DFT results

formula  space group  system  theory  result
MgHgGe₂P₄  I4̄, tetragonal  under uniaxial strain of +2.4% in the [001] direction, other dimensions fixed  DFT-HSE06  theoretical minimum direct energy gap 1.774 eV; median optical excitation energy 4.684 eV; E_strained − E_unstrained 3.793 meV/atom; uniaxial tensile stress (negative in compression) 2.381 GPa
Hf₂Zr₂Pt₃Au  Pmm2, orthorhombic  -  DFT-PBEsol  DOS within ~0.4 eV of EF 0.835 states/eV per atom; energy relative to the ordered I4mm structure -8.662 meV/atom